According to rev-vdW-DF2, AlHI* dissociation to AlI* + H* on the (110) face of Al-terminated D0₂₃ (ZrAl3-type) ZrAl₃ (remark: this method puts whole depositions too far uphill) has a surface reaction energy ΔE, each adsorbate in its own cell of 0.08 eV.